Calculated properties

| compound | symmetry | case | method | result |
|---|---|---|---|---|
| NiAl₇Cu₄O₁₆ | Cmm2 | short dopant–dopant distance | DFT-PBEsol | N(E) within ~0.4 eV of EF 0.473 states/eV per atom; spin polarization near the Fermi level -61.59 %; total magnetic moment per cell 5.997 μB; largest atomic spin magnetic moment 0.602 μB |
| Y2Ru3CoSi4 | P-4m2 | neutral Co-on-Ru antisite (site 3 of 3), 30-atom cell | DFT-r2SCAN | N(E) within ~0.4 eV of EF 0.421 states/eV per atom |
| TaMoTe4 | - | sheet | DFT-r2SCAN | N(E) within ~0.4 eV of EF 0.395 states/eV per atom |
| In₈ZnAg₃ | Pm3̄m | - | TASK | N(E) within ~0.4 eV of EF 0.355 states/eV per atom |
| Zr3Pd3NiAs4 | Pm | neutral Ni-on-Zr antisite (next to 5 As, 1 Ni and 4 Pd), 33-atom cell | HISS | N(E) within ~0.4 eV of EF 0.265 states/eV per atom |
| Ir₄FeRu | Pmmm | neutral vacant ruthenium site (Va_Ru), 36 atoms/cell | DFT-r2SCAN | N(E) within ~0.4 eV of EF 0.972 states/eV per atom; spin polarization near the Fermi level -3.58 %; total magnetic moment per cell 16.1 μB; largest atomic spin magnetic moment 3.076 μB |
| Mn₃VTe₈ | R3̄m | - | rVV10 | N(E) within ~0.4 eV of EF 0.570 states/eV per atom; spin polarization near the Fermi level 31.07 %; arithmetic mean of the Voigt and Reuss shear moduli 13.09 GPa; VRH Young's modulus 34.62 GPa; elastic stiffness coefficient c11 64.93 GPa; elastic stiffness coefficient c12 19.78 GPa |
| InZr₄C₂Se | P6̄m2 | - | BLYP | N(E) within ~0.4 eV of EF 0.274 states/eV per atom |
| Pt₄Zr₂S₆AsSe₅ | Cm | pair in the far arrangement | r2SCAN+D3(BJ) | N(E) within ~0.4 eV of EF 0.196 states/eV per atom |
| ScNi2Zn | P4/mmm | neutral Zn-on-Ni antisite, 32-atom cell | DFT-r2SCAN | N(E) within ~0.4 eV of EF 0.439 states/eV per atom |
| D019 Ir₃W | P6₃/mmc | - | vdW-DF-cx | N(E) within ~0.4 eV of EF 0.553 states/eV per atom |
| MgLaCuGa | F-43m | neutral La-on-Mg antisite, 32-atom cell | r2SCAN+SOC | N(E) within ~0.4 eV of EF 0.445 states/eV per atom |
| In₄Pd₅Pt₄ | P1̄ | neutral antisite palladium on the platinum sublattice (Pd_Pt) (site 1 of 2), 26 atoms/cell | DFT-HSE06 | N(E) within ~0.4 eV of EF 0.318 states/eV per atom |
| NbScGe | I4/mmm | neutral vacant germanium site (Va_Ge), 30 atoms/cell | BEEF-vdW | N(E) within ~0.4 eV of EF 0.898 states/eV per atom |
| PdLaMgSi₂ | I4̄m2 | - | optB88-vdW | N(E) within ~0.4 eV of EF 0.255 states/eV per atom |
| Ti3Ir2Ga3 | P-62m | neutral Ti-on-Ga antisite, 24-atom cell | DFT-PBEsol | N(E) within ~0.4 eV of EF 0.699 states/eV per atom |
| InPt₂Ca₂ | C2/c | - | r2SCAN+SOC | N(E) within ~0.4 eV of EF 0.364 states/eV per atom |
| Al₈AgY₂ | Cmmm | tin replacing aluminum (Sn_Al) (site 2 of 3), 1 out of 24 | DFT-r2SCAN | N(E) within ~0.4 eV of EF 0.352 states/eV per atom |
| BiSbAs₂ | Pm | - | DFT-PBEsol | N(E) within ~0.4 eV of EF 0.169 states/eV per atom |
| Ta₄Hf₂C₅ | C2/m | silicon replacing carbon (Si_C) (next to 6 Hf), 1 out of 15 | HISS | N(E) within ~0.4 eV of EF 0.230 states/eV per atom |
| Sr3Pt4Al4 | I-42m | neutral Pt interstitial, 33-atom cell | DFT-HSE06 | N(E) within ~0.4 eV of EF 0.370 states/eV per atom |
| Co₃Ta | I4/mmm | molybdenum replacing tantalum (Mo_Ta), 20% Mo doping | DFT-r2SCAN | N(E) within ~0.4 eV of EF 0.869 states/eV per atom; spin polarization near the Fermi level -59.44 %; total magnetic moment per cell 14.39 μB; largest atomic spin magnetic moment 1.329 μB |
| Ir₃MoO₈ | R3̄ | chlorine replacing oxygen (Cl_O) (next to 3 Ir), 1 out of 16 | v2-sregTM | N(E) within ~0.4 eV of EF 0.357 states/eV per atom |
| HfTi₆CN₆ | R3m | oxygen replacing nitrogen (O_N) (site 6 of 6), 16.7% O doping | SCAN | N(E) within ~0.4 eV of EF 0.415 states/eV per atom |
| CaY8 | I4/mmm | neutral Y vacancy (next to 2 Ca and 10 Y), 27-atom cell | DFT-PBEsol | N(E) within ~0.4 eV of EF 1.573 states/eV per atom |
| Rh₅ZrSc₄ | P4/mmm | niobium replacing zirconium (Nb_Zr), 1 out of 4 | vdW-DF3-opt1 | N(E) within ~0.4 eV of EF 0.624 states/eV per atom |
| Ag₃Pt₃Te₈ | R3̄m | selenium replacing tellurium (Se_Te) (next to 1 Ag and 3 Pt), 1 out of 16 | DFT (LDA) | N(E) within ~0.4 eV of EF 0.539 states/eV per atom |
| Al₁₃Mn₄Si₄ | I4̄m2 | - | DFT-r2SCAN | N(E) within ~0.4 eV of EF 0.392 states/eV per atom; spin polarization near the Fermi level 10.49 % |
| MnIn₃Mg₂S₈ | R3̄m | calcium replacing magnesium (Ca_Mg), 1 out of 4 | DFT-HSE06 | N(E) within ~0.4 eV of EF 0.029 states/eV per atom; spin polarization near the Fermi level 99.32 %; total magnetic moment per cell 8 μB; largest atomic spin magnetic moment 4.584 μB |
| Pd2In3 | P-3m1 | Pt substituting for Pd, 1 in 12 | DFT-HSE06 | N(E) within ~0.4 eV of EF 0.232 states/eV per atom |
| CoRuSr₂O₆ | C2/m | neutral vacant ruthenium site (Va_Ru), 40 atoms/cell | WC | N(E) within ~0.4 eV of EF 0.568 states/eV per atom; spin polarization near the Fermi level -6.36 %; total magnetic moment per cell 17.15 μB; largest atomic spin magnetic moment 2.015 μB |
| AlCu₂Ni | P4/mmm | zinc replacing aluminum (Zn_Al), 12.5% Zn doping | HSE03 | N(E) within ~0.4 eV of EF 0.336 states/eV per atom |